First-principles data

- gaseous TaCl3(NMe2)⁺, singlet, cation of: trichloro(dimethylamido)tantalum: ωB97X-D3(BJ) distance from the Ta centre to the nearest ligand Cl atom 2.218 angstrom, longest Ta–Cl distance from the central atom to a ligand 2.238 angstrom, r(Ta-N) 1.876 angstrom, narrowest Cl–Ta–Cl angle 110 °, widest Cl–Ta–Cl angle 112 °, angle Cl-Ta-N 108 °
- gaseous TaCl3(NH2)2: PBE0-D3(BJ) r_min(Ta–Cl), centre to ligand 2.300 angstrom, r_max(Ta–Cl), central atom to ligand 2.322 angstrom, r(Ta-N) between the central atom and the ligand 1.961 angstrom, IAO atomic charge at the Ta centre 1.51 e, QTAIM charge on the central Ta 2.72 e
- gaseous TaCl5(NHMe2), name: pentachloro(dimethylamine)tantalum: ωB97X-D3(BJ) distance from the Ta centre to the nearest ligand Cl atom 2.270 angstrom, longest Ta–Cl distance from the central atom to a ligand 2.340 angstrom, r(Ta-N) 2.361 angstrom, narrowest Cl–Ta–Cl angle 89 °, widest Cl–Ta–Cl angle 167 °, narrowest Cl–Ta–N angle 80 °
- gaseous TaCl4(NHiPr): PBE0-D3(BJ) r_min(Ta–Cl), centre to ligand 2.294 angstrom, r_max(Ta–Cl), central atom to ligand 2.331 angstrom, r(Ta-N) between the central atom and the ligand 1.926 angstrom, IAO atomic charge at the Ta centre 1.38 e, QTAIM charge on the central Ta 2.64 e